DFT results

formula, space group, system, functional, remark, energy of the first plasmon for the polarisation of highest conductivity or averaged over polarisations [eV]
cubic intermetallic V2WMo, Fm-3m, -, "r²SCAN, for the best-conducting or the mean polarisation", above a zero of ε1 at 1.95 eV that is too damped to count, 11.35
orthorhombic intermetallic LaPdSn, Pnma, "wavelength: 800, thickness: 10", "PBEsol, for the best-conducting or the mean polarisation", above a zero of ε1 at 0.83 eV that is too damped to count, 12.15
trigonal yttrium zirconium nitride (Y3Zr2N4), P-3m1, "wavelength: 633, thickness: 10", "PBEsol, for the best-conducting or the mean polarisation", above a zero of ε1 at 0.33 eV that is too damped to count, 13.49
monoclinic titanium vanadium carbide (Ti2V2C3), C2/m, -, "r²SCAN, for the best-conducting or the mean polarisation", above a zero of ε1 at 0.84 eV that is too damped to count, 12.53
Bi4Ir6O19, I23, -, "r²SCAN, for the best-conducting or the mean polarisation", above a zero of ε1 at 0.11 eV that is too damped to count, 10.07
monoclinic intermetallic Pt2InGa, P21/m, -, "r²SCAN, for the best-conducting or the mean polarisation", -, 12.78
trigonal Ge2Te3, P-31m, -, "r²SCAN, for the best-conducting or the mean polarisation", above a zero of ε1 at 0.71 eV that is too damped to count, 16.92
orthorhombic platinum gallium germanide (PtGaGe), Pnma, -, "r²SCAN, for the best-conducting or the mean polarisation", -, 17.57